Formula & Symmetry & Case & Functional & Remark & Result \\
\hline
monoclinic Eu$_{2}$PtCuAl$_{4}$ & Pm & - & SevenNet-l3i5 (machine-learned potential) & - & volume 20.7 Å³/atom \\
trigonal MgLaNi$_{2}$As$_{2}$ (11$\bar{2}$0) surface & P$\bar{3}$m1 & slab thickness = 8.2 Å & r2SCAN+rVV10 & - & work function 3.84 eV \\
monoclinic Hg$_{3}$Zn$_{2}$Se$_{5}$ & Cm & point defect $\mathrm{v_{Zn}}$[0] (site 1 of 2), 30-site supercell, all Δμ = 0 relative to the elemental phases & LDA & doubtful: it includes the strain energy of another functional's geometry & defect formation energy 2.90 eV \\
trigonal Ca$_{3}$Pd$_{2}$In$_{3}$Ge & P31m & point defect $\mathrm{v_{In}}$[0], 27-site supercell, all Δμ = 0 relative to the elemental phases & LDA & doubtful: it includes the strain energy of another functional's geometry & defect formation energy 1.69 eV \\
rhombohedral MgV$_{2}$HfO$_{6}$ & R3 & point defect $\mathrm{Va_{O}}$[0] (site 1 of 2), supercell size: 40 atoms & r2SCAN+D3(BJ)-ATM & - & net spin moment of the cell 16 μB; largest spin moment on one atom 1.750 μB \\
tetragonal Hf$_{5}$Fe$_{4}$Ga & P4/mmm & - & GGA-PBEsol & - & elastic Debye temperature 299.5 K \\
PdCu5Zn6 & C2/m & Au substituting for Zn (next to 6 Cu, 2 Pd and 4 Zn), 1 in 18 & HSE12s & doubtful: it relaxed to a cell whose proportions differ from the given one's by over 8% & density of states within about 0.4 eV of the Fermi level 0.215 states/eV per atom \\
Zr5Pb3O & P63/mcm & neutral Pb-on-Zr antisite (17-fold site), 36-atom cell, from the pure elements & SevenNet-0 (machine-learned potential) & - & defect formation energy 1.86 eV \\
hexagonal Ti$_{6}$CuGa$_{2}$ & P$\bar{6}$2m & - & PET-MAD-S 1.6 (machine-learned potential) & - & energy of formation -0.30 eV/atom \\
orthorhombic AgCuAu$_{2}$Sn$_{2}$ (010) surface & Cmme & slab thickness = 6.6 Å & LDA & doubtful: it includes the strain energy of another functional's geometry & surface energy 0.95 J/m2 \\
L12 Ni$_{3}$Ge & - & point defect $\mathrm{Nb_{Ge}}$, 1 out of 8 & r²SCAN & - & density of states within about 0.4 eV of the Fermi level 0.592 states/eV per atom \\
orthorhombic Sc$_{2}$Cu$_{2}$Sn & Cmmm & - & HSE & - & calculated band gap 0.00 eV \\